Calculations on Ta₈In (I4/mmm, No. 139) with PET-OMat-S (machine-learned potential) (remark: without LO-TO splitting) yield a highest zone-center phonon of 168 cm-1.
Calculations on FeCo₃Pd₃ (Cm, No. 8) with EAM (force field) (remark: without LO-TO splitting) yield a highest zone-center phonon of 271 cm-1.
Calculations on BaMnP (P4/nmm, No. 129) with SevenNet-0 (machine-learned potential) (remark: without LO-TO splitting) yield a highest zone-center phonon of 321 cm-1.
With GFN1-xTB (tight binding), we obtain for Ag₆Sn (R3̄m, No. 166) (remark: without LO-TO splitting) a highest zone-center phonon of 168 cm-1.
With BEEF-vdW, we obtain for LuGaO₃ (Pm3̄m, No. 221) (remark: without LO-TO splitting) a highest zone-center phonon of 727 cm-1.
With PBEsol, we obtain for MnPt₆Ni (P4/mmm, No. 123) (remark: without LO-TO splitting) a highest zone-center phonon of 219 cm-1.
With MACE-MPA-0 (machine-learned potential), we obtain for Mg₆Pt₂Ag (P3̄m1, No. 164) (remark: without LO-TO splitting) a highest zone-center phonon of 295 cm-1.
With PET-OMat-S (machine-learned potential), we obtain for Ti₃MoB₄ (R3̄m, No. 166) (remark: without LO-TO splitting) a highest zone-center phonon of 633 cm-1.
Calculations on Na₂PbSiSe₄ (I4̄2m, No. 121) with PET-MAD-S 1.6 (machine-learned potential) (remark: without LO-TO splitting) yield a highest zone-center phonon of 389 cm-1.
With PET-OMat-S (machine-learned potential), we obtain for Hf₂IrAl₅ (C2/m, No. 12) (remark: without LO-TO splitting) a highest zone-center phonon of 363 cm-1.
Calculations on C₆F₈O₄ (P1̄, No. 2) (external pressure of 1.5 GPa) with rVV10 (remark: without LO-TO splitting) yield a highest zone-center phonon of 1742 cm-1.
With PBEsol, we obtain for TaAlRu (Pmma) (remark: without LO-TO splitting) a highest zone-center phonon of 339 cm-1.